Calculated properties

## LiInOTe (Pmm2), -2.25% biaxial strain in the (001) plane, other dimensions held
DFT-PBE results
remark: doubtful
distance from oxygen to the closest atom in its first coordination shell: 2.118 Å
longest O bond length in the first coordination shell: 2.141 Å

## Sn3GeO4 (Cm, monoclinic)
rev-vdW-DF2 results
distance from oxygen to the closest atom in its first coordination shell: 2.009 Å
longest O bond length in the first coordination shell: 2.274 Å

## ZrHfO4 (Pc, monoclinic)
DFT-r2SCAN results
distance from oxygen to the closest atom in its first coordination shell: 2.024 Å
longest O bond length in the first coordination shell: 2.271 Å

## SnTaBa2O6 (P4/mmm, tetragonal)
DFT-PBEsol results
remark: doubtful: the k-mesh, or the interpolation on it, may be too coarse
distance from oxygen to the closest atom in its first coordination shell: 2.007 Å
longest O bond length in the first coordination shell: 2.139 Å

## InGaO3 (Cm)
DFT-PBEsol results
distance from oxygen to the closest atom in its first coordination shell: 1.852 Å
longest O bond length in the first coordination shell: 2.189 Å

## WSnO5 (Pmc21, orthorhombic), +3% biaxial strain in the (100) plane
DFT-PBEsol results
remark: doubtful
distance from oxygen to the closest atom in its first coordination shell: 1.744 Å

## TaLa2LiO6 (P21/c, monoclinic)
DFT-PBEsol results
distance from oxygen to the closest atom in its first coordination shell: 1.985 Å
longest O bond length in the first coordination shell: 2.460 Å

## ScLaSi2O7 (C2, monoclinic)
DFT-r2SCAN results
distance from oxygen to the closest atom in its first coordination shell: 1.615 Å
longest O bond length in the first coordination shell: 1.671 Å

## Al4SrO7 (C2/c, monoclinic)
DFT-PBEsol results
distance from oxygen to the closest atom in its first coordination shell: 1.730 Å
longest O bond length in the first coordination shell: 1.818 Å

## TaAlO4 (C2/m, monoclinic)
DFT-PBEsol results
distance from oxygen to the closest atom in its first coordination shell: 1.814 Å
longest O bond length in the first coordination shell: 2.151 Å

## Mo3CrO12 (Pm, monoclinic)
rVV10 results
remark: doubtful
distance from oxygen to the closest atom in its first coordination shell: 1.579 Å

## Al2SnWO8 (Cm)
DFT-PBE results
distance from oxygen to the closest atom in its first coordination shell: 1.720 Å
longest O bond length in the first coordination shell: 2.148 Å